Relaxed structures from a DFT study of atomic N adsorbed on hydroxylated monoclinic ZrO2(001), with 7.5 bridging OH per nm²

They can include metastable forms and reference structures, such as a clean host or a free molecule. Learned potentials proposed many of the starting structures, and made any amorphous part.

A slab (H16NO72Zr32, net moment 1 μB), relaxed in r2SCAN+rVV10 with the first 36 atoms held:
121
Lattice="10.2553 0 0 0 10.4642 0 0 0 29" pbc="T T F"
H 3.344 1.965 5.001
H 8.471 1.965 5.001
H 3.344 7.197 5
H 8.47 7.197 5.002
O 3.894 1.322 5.456
O 9.021 1.323 5.457
O 3.893 6.554 5.456
O 9.021 6.554 5.457
H 0.603 0.282 5.557
H 5.73 0.278 5.562
H 0.602 5.511 5.561
H 5.73 5.51 5.561
O 4.349 3.903 5.783
O 9.478 3.904 5.783
O 4.349 9.136 5.783
O 9.477 9.136 5.783
O 1.222 0.825 6.076
O 6.349 0.824 6.078
O 1.222 6.057 6.077
O 6.349 6.056 6.077
Zr 3.026 5.014 6.702
Zr 8.153 5.014 6.702
Zr 3.026 10.246 6.702
Zr 8.154 10.246 6.702
Zr 5.121 2.435 6.93
Zr 10.249 2.435 6.93
Zr 5.122 7.667 6.93
Zr 10.249 7.667 6.93
O 1.74 3.493 7.247
O 6.868 3.492 7.246
O 1.74 8.725 7.247
O 6.868 8.724 7.247
O 3.649 1.244 8.036
O 8.777 1.244 8.037
O 3.649 6.476 8.036
O 8.777 6.476 8.037
O 4.068 3.925 8.34
O 9.197 3.925 8.341
O 4.069 9.155 8.336
O 9.196 9.155 8.338
O 0.864 1.633 8.837
O 5.991 1.637 8.839
O 0.865 6.865 8.841
O 5.989 6.867 8.843
Zr 2.493 2.802 9.241
Zr 7.623 2.801 9.241
Zr 2.498 8.03 9.24
Zr 7.624 8.03 9.239
Zr 4.761 0.223 9.671
Zr 9.883 0.226 9.672
Zr 4.757 5.456 9.68
Zr 9.892 5.455 9.679
O 1.31 4.277 10.008
O 6.435 4.278 9.999
O 1.303 9.503 9.996
O 6.438 9.509 9.993
O 3.188 1.337 10.621
O 8.315 1.336 10.625
O 3.184 6.568 10.646
O 8.319 6.569 10.63
O 3.659 3.883 10.924
O 8.785 3.881 10.926
O 3.658 9.107 10.914
O 8.784 9.11 10.923
O 0.412 0.944 11.545
O 5.534 0.933 11.555
O 0.412 6.173 11.566
O 5.533 6.165 11.563
Zr 2.097 4.992 11.897
Zr 7.22 4.99 11.88
Zr 2.095 10.234 11.858
Zr 7.212 10.219 11.877
Zr 4.353 2.43 12.31
Zr 9.474 2.418 12.311
Zr 4.341 7.648 12.322
Zr 9.466 7.65 12.307
O 0.872 3.565 12.695
O 6.004 3.566 12.698
O 0.844 8.825 12.707
O 5.986 8.796 12.694
O 2.778 1.296 13.207
O 7.896 1.286 13.216
O 7.901 6.523 13.226
O 2.748 6.534 13.278
O 3.231 3.968 13.508
O 8.343 3.972 13.512
O 3.198 9.223 13.474
O 8.331 9.198 13.508
O 5.092 1.746 14.31
O 10.214 1.736 14.299
O 5.082 6.984 14.308
O 10.231 6.971 14.323
Zr 1.734 2.754 14.589
Zr 6.852 2.776 14.617
Zr 6.849 8.01 14.626
Zr 1.686 8.059 14.582
Zr 3.827 0.206 14.838
Zr 8.934 0.213 14.853
Zr 8.932 5.444 14.867
Zr 3.839 5.45 14.899
O 0.473 4.362 15.426
O 0.519 9.683 15.428
O 5.66 9.664 15.428
O 5.642 4.373 15.454
O 2.466 1.268 15.767
O 7.614 1.323 15.789
O 7.625 6.567 15.792
H 6.275 10.233 15.925
H 1.155 10.29 15.86
N 2.396 6.565 16.011
O 3.009 9.071 16.001
O 2.895 3.85 16.054
O 8.072 3.901 16.104
H 1.061 4.809 16.055
H 6.217 4.859 16.067
O 8.101 9.129 16.087
H 8.627 3.252 16.544
H 3.458 8.515 16.647
H 8.63 8.483 16.562
H 3.377 3.282 16.659
O 3.449 6.463 16.792

A slab (H16NO72Zr32, net moment 1 μB), relaxed in r2SCAN+rVV10 with the first 36 atoms held:
121
Lattice="10.2553 0 0 0 10.4642 0 0 0 29" pbc="T T F"
H 3.344 1.965 5.001
H 8.471 1.965 5.001
H 3.344 7.197 5
H 8.47 7.197 5.002
O 3.894 1.322 5.456
O 9.021 1.323 5.457
O 3.893 6.554 5.456
O 9.021 6.554 5.457
H 0.603 0.282 5.557
H 5.73 0.278 5.562
H 0.602 5.511 5.561
H 5.73 5.51 5.561
O 4.349 3.903 5.783
O 9.478 3.904 5.783
O 4.349 9.136 5.783
O 9.477 9.136 5.783
O 1.222 0.825 6.076
O 6.349 0.824 6.078
O 1.222 6.057 6.077
O 6.349 6.056 6.077
Zr 3.026 5.014 6.702
Zr 8.153 5.014 6.702
Zr 3.026 10.246 6.702
Zr 8.154 10.246 6.702
Zr 5.121 2.435 6.93
Zr 10.249 2.435 6.93
Zr 5.122 7.667 6.93
Zr 10.249 7.667 6.93
O 1.74 3.493 7.247
O 6.868 3.492 7.246
O 1.74 8.725 7.247
O 6.868 8.724 7.247
O 3.649 1.244 8.036
O 8.777 1.244 8.037
O 3.649 6.476 8.036
O 8.777 6.476 8.037
O 4.068 3.924 8.337
O 9.197 3.923 8.334
O 4.069 9.157 8.34
O 9.197 9.159 8.34
O 5.989 1.636 8.844
O 0.862 6.872 8.843
O 5.99 6.869 8.837
O 0.859 1.639 8.852
Zr 2.497 2.799 9.239
Zr 7.624 2.797 9.238
Zr 2.496 8.036 9.246
Zr 7.622 8.034 9.237
Zr 4.756 0.224 9.678
Zr 9.89 0.22 9.686
Zr 4.754 5.46 9.673
Zr 9.891 5.451 9.666
O 1.313 4.277 9.992
O 6.433 4.276 9.989
O 1.317 9.52 9.999
O 6.437 9.517 9.995
O 3.183 1.337 10.638
O 8.312 1.337 10.642
O 3.185 6.57 10.629
O 8.319 6.565 10.615
O 3.656 3.877 10.921
O 8.784 3.875 10.91
O 3.668 9.115 10.927
O 8.782 9.108 10.918
O 5.539 6.174 11.542
O 0.39 0.914 11.594
O 5.531 0.937 11.566
O 0.405 6.151 11.554
Zr 2.09 4.986 11.878
Zr 7.223 5.01 11.851
Zr 2.105 10.223 11.9
Zr 7.211 10.222 11.876
Zr 4.319 2.412 12.317
Zr 9.464 2.423 12.315
Zr 9.49 7.648 12.294
Zr 4.356 7.66 12.324
O 0.847 3.563 12.692
O 5.975 3.589 12.701
O 0.892 8.768 12.666
O 6.037 8.769 12.685
O 2.751 1.31 13.247
O 2.775 6.525 13.219
O 7.931 6.512 13.202
O 7.864 1.291 13.269
O 3.193 3.976 13.5
O 8.317 3.984 13.471
O 3.219 9.211 13.513
O 8.379 9.207 13.498
O 5.082 1.778 14.305
O 5.119 6.928 14.29
O 10.218 6.993 14.318
O 10.134 1.791 14.356
Zr 6.801 2.84 14.545
Zr 1.696 2.774 14.641
Zr 1.742 8.005 14.597
Zr 6.88 7.982 14.622
Zr 8.959 0.171 14.83
Zr 8.966 5.438 14.834
Zr 3.797 0.238 14.939
Zr 3.811 5.438 14.85
O 0.511 9.7 15.336
O 5.652 4.431 15.44
N 5.535 9.523 15.361
O 0.519 4.447 15.454
O 2.315 1.312 15.823
O 2.476 6.527 15.78
O 7.642 6.52 15.792
H 1.128 10.329 15.779
O 7.557 1.3 15.898
H 1.153 5.045 15.899
H 6.282 5.02 15.899
O 8.105 3.833 16.003
O 2.987 3.868 16.068
O 2.851 9.107 16.097
O 8.11 9.142 16.09
H 6.87 0.733 16.331
O 5.415 10.358 16.384
H 3.469 3.24 16.609
H 8.594 3.225 16.561
H 3.378 8.509 16.631
H 8.639 8.522 16.599

A slab (H16NO72Zr32, net moment 1 μB), relaxed in r2SCAN+rVV10 with the first 36 atoms held:
121
Lattice="10.2553 0 0 0 10.4642 0 0 0 29" pbc="T T F"
H 3.344 1.965 5.001
H 8.471 1.965 5.001
H 3.344 7.197 5
H 8.47 7.197 5.002
O 3.894 1.322 5.456
O 9.021 1.323 5.457
O 3.893 6.554 5.456
O 9.021 6.554 5.457
H 0.603 0.282 5.557
H 5.73 0.278 5.562
H 0.602 5.511 5.561
H 5.73 5.51 5.561
O 4.349 3.903 5.783
O 9.478 3.904 5.783
O 4.349 9.136 5.783
O 9.477 9.136 5.783
O 1.222 0.825 6.076
O 6.349 0.824 6.078
O 1.222 6.057 6.077
O 6.349 6.056 6.077
Zr 3.026 5.014 6.702
Zr 8.153 5.014 6.702
Zr 3.026 10.246 6.702
Zr 8.154 10.246 6.702
Zr 5.121 2.435 6.93
Zr 10.249 2.435 6.93
Zr 5.122 7.667 6.93
Zr 10.249 7.667 6.93
O 1.74 3.493 7.247
O 6.868 3.492 7.246
O 1.74 8.725 7.247
O 6.868 8.724 7.247
O 3.649 1.244 8.036
O 8.777 1.244 8.037
O 3.649 6.476 8.036
O 8.777 6.476 8.037
O 4.066 3.925 8.341
O 9.198 3.925 8.341
O 4.07 9.155 8.334
O 9.196 9.155 8.337
O 0.863 1.635 8.837
O 5.991 1.638 8.839
O 0.866 6.864 8.842
O 5.988 6.867 8.843
Zr 2.491 2.804 9.242
Zr 7.624 2.801 9.24
Zr 2.499 8.03 9.24
Zr 7.623 8.029 9.236
Zr 4.762 0.224 9.67
Zr 9.882 0.226 9.671
Zr 4.756 5.455 9.68
Zr 9.894 5.454 9.68
O 1.31 4.276 10.014
O 6.434 4.277 9.997
O 1.303 9.505 9.992
O 6.439 9.512 9.988
O 3.184 1.337 10.623
O 8.314 1.336 10.626
O 3.183 6.568 10.648
O 8.319 6.568 10.629
O 3.658 3.883 10.93
O 8.785 3.88 10.925
O 3.659 9.107 10.906
O 8.782 9.109 10.92
O 0.412 0.945 11.544
O 5.528 0.931 11.556
O 0.414 6.175 11.568
O 5.535 6.163 11.559
Zr 2.103 10.244 11.848
Zr 2.1 4.991 11.909
Zr 7.217 4.984 11.879
Zr 7.209 10.221 11.874
Zr 4.345 2.429 12.321
Zr 9.476 2.418 12.314
Zr 4.345 7.646 12.316
Zr 9.456 7.645 12.3
O 0.863 3.571 12.701
O 6 3.559 12.695
O 0.844 8.826 12.698
O 5.99 8.795 12.687
O 2.771 1.291 13.216
O 7.892 1.287 13.218
O 7.901 6.519 13.222
O 2.758 6.539 13.288
O 3.215 3.957 13.516
O 8.338 3.969 13.509
O 3.199 9.23 13.457
O 8.332 9.198 13.504
O 5.084 1.74 14.318
O 10.211 1.738 14.3
O 5.095 6.984 14.293
O 10.228 6.974 14.318
Zr 1.67 8.089 14.538
Zr 1.737 2.756 14.599
Zr 6.85 2.765 14.613
Zr 6.854 8.011 14.624
Zr 3.818 0.192 14.853
Zr 8.926 0.217 14.852
Zr 8.934 5.437 14.862
Zr 3.871 5.46 14.924
O 0.472 4.363 15.434
O 5.658 4.386 15.427
O 0.508 9.687 15.417
O 5.654 9.657 15.423
O 2.457 1.257 15.778
O 7.609 1.321 15.793
O 7.63 6.562 15.787
H 1.146 10.293 15.848
O 2.314 6.518 15.913
H 6.264 10.216 15.938
H 1.077 4.836 16.028
H 6.238 4.888 16.026
O 2.972 9.025 15.972
O 2.913 3.852 16.059
O 8.07 3.896 16.095
O 8.096 9.13 16.085
H 8.622 3.254 16.549
H 3.352 8.373 16.608
H 8.615 8.488 16.576
H 3.344 3.314 16.725
N 3.449 6.572 16.729

A slab (H16NO72Zr32, net moment 1 μB), relaxed in r2SCAN+rVV10 with the first 36 atoms held:
121
Lattice="10.2553 0 0 0 10.4642 0 0 0 29" pbc="T T F"
H 3.344 1.965 5.001
H 8.471 1.965 5.001
H 3.344 7.197 5
H 8.47 7.197 5.002
O 3.894 1.322 5.456
O 9.021 1.323 5.457
O 3.893 6.554 5.456
O 9.021 6.554 5.457
H 0.603 0.282 5.557
H 5.73 0.278 5.562
H 0.602 5.511 5.561
H 5.73 5.51 5.561
O 4.349 3.903 5.783
O 9.478 3.904 5.783
O 4.349 9.136 5.783
O 9.477 9.136 5.783
O 1.222 0.825 6.076
O 6.349 0.824 6.078
O 1.222 6.057 6.077
O 6.349 6.056 6.077
Zr 3.026 5.014 6.702
Zr 8.153 5.014 6.702
Zr 3.026 10.246 6.702
Zr 8.154 10.246 6.702
Zr 5.121 2.435 6.93
Zr 10.249 2.435 6.93
Zr 5.122 7.667 6.93
Zr 10.249 7.667 6.93
O 1.74 3.493 7.247
O 6.868 3.492 7.246
O 1.74 8.725 7.247
O 6.868 8.724 7.247
O 3.649 1.244 8.036
O 8.777 1.244 8.037
O 3.649 6.476 8.036
O 8.777 6.476 8.037
O 4.069 3.925 8.339
O 9.197 3.925 8.338
O 4.069 9.157 8.34
O 9.197 9.157 8.338
O 0.861 1.639 8.843
O 5.987 1.64 8.848
O 0.861 6.871 8.846
O 5.988 6.872 8.845
Zr 2.497 2.799 9.239
Zr 7.625 2.799 9.241
Zr 2.496 8.033 9.242
Zr 7.624 8.034 9.24
Zr 4.758 0.223 9.677
Zr 9.887 0.223 9.676
Zr 4.758 5.456 9.676
Zr 9.886 5.455 9.675
O 1.312 4.281 9.995
O 6.44 4.283 9.992
O 1.316 9.519 9.991
O 6.441 9.518 9.992
O 3.189 1.337 10.626
O 8.315 1.336 10.63
O 3.186 6.569 10.632
O 8.316 6.57 10.627
O 3.659 3.879 10.923
O 8.788 3.877 10.922
O 3.66 9.11 10.926
O 8.787 9.111 10.919
O 0.404 0.929 11.564
O 5.526 0.922 11.576
O 0.401 6.158 11.568
O 5.527 6.155 11.565
Zr 2.089 4.99 11.876
Zr 7.221 4.99 11.876
Zr 2.096 10.229 11.878
Zr 7.22 10.222 11.879
Zr 4.352 2.429 12.313
Zr 9.475 2.42 12.313
Zr 4.35 7.652 12.315
Zr 9.468 7.654 12.309
O 0.879 3.551 12.688
O 6.01 3.555 12.687
O 0.877 8.787 12.674
O 6.011 8.771 12.676
O 2.772 1.304 13.219
O 7.897 1.292 13.227
O 2.765 6.523 13.235
O 7.893 6.522 13.221
O 3.216 3.987 13.506
O 8.346 3.976 13.506
O 3.221 9.217 13.513
O 8.343 9.208 13.5
O 5.074 1.8 14.344
O 10.211 1.756 14.325
O 5.073 6.988 14.326
O 10.191 6.997 14.328
Zr 1.721 2.775 14.612
Zr 6.858 2.783 14.621
Zr 1.715 7.997 14.582
Zr 6.847 8.008 14.613
Zr 3.833 0.233 14.857
Zr 8.937 0.211 14.861
Zr 3.811 5.441 14.863
Zr 8.933 5.448 14.859
O 0.516 4.426 15.416
O 5.645 4.441 15.422
O 0.535 9.671 15.418
O 5.689 9.691 15.358
O 2.457 1.301 15.787
O 7.62 1.328 15.794
O 2.441 6.521 15.816
O 7.592 6.543 15.786
H 1.155 10.311 15.822
H 1.132 5.01 15.899
H 6.262 5.032 15.894
H 6.277 10.222 15.924
O 2.97 3.879 16.083
O 8.091 3.897 16.09
N 3.056 9.047 16.096
O 8.1 9.116 16.079
H 3.506 3.23 16.547
H 8.627 3.247 16.55
H 8.62 8.475 16.57
H 3.087 7.517 17.099
O 3.483 8.426 17.192
